Computed values

ZnRh2Hf [Immm, #71] | PBEsol+DMFT | max. long-lived d moment (PM state): 0.000 μ_B | instantaneous d-shell moment (maximum over sites): 1.155 μ_B | mass enhancement m*/m: 1.040
Sn3SiGe4 [Amm2, #38] | HSE06 | average volume per atom: 26.9 Å^3/atom
PbHOBr [P63mc, #186] | r²SCAN (remark: without LO-TO splitting) | highest Γ-point phonon frequency: 3713 cm⁻¹
AlSn3Ca2 [Cm, #8], with the lattice vectors of Ca2Ga3Al | r²SCAN (remark: without LO-TO splitting) | highest Γ-point phonon frequency: 348 cm⁻¹